Computed values

beta-SiC, +1.5% biaxial strain in the (110) plane by GFN1-xTB (tight binding) => strain energy Es 7.184 meV per atom, average of the two in-plane principal stresses (tension taken as positive) 6.668 GPa
Bi2AsSb3Se4Te5, ultrathin sheet, +2.4% uniaxial strain along a shortest lattice vector, other dimensions held by CHGNet 0.3.0 (machine-learned potential) => strain energy Es -0.410 meV per atom, uniaxial stress (tension positive) 0.144 N/m
Bi-IV (Cmce), -0.5% biaxial strain in the (001) plane by PET-OMat-S (machine-learned potential) => strain energy Es 0.288 meV per atom, average of the two in-plane principal stresses (tension taken as positive) -0.289 GPa
orthorhombic Hf3VCN3 (Amm2, no. 38), +1.5% shear strain between [010] and [001] by PET-OMat-S (machine-learned potential) => strain energy Es 1.102 meV per atom, shearing stress 2.089 GPa